Computed values

CH3CH2I(a) → CH2CH2I(a) + H(a) on the Ru(0001) surface with a preadsorbed chlorine density of 5.9 atoms/nm², 1.02 nm² cell by RPBE//rev-vdW-DF2 (remark: the barrier may be too high, as the path starts above the reactants' lowest state; the clean surface's value is doubtful) → E_TS(covered) − E_TS(clean), both relative to the gas phase 1.81 eV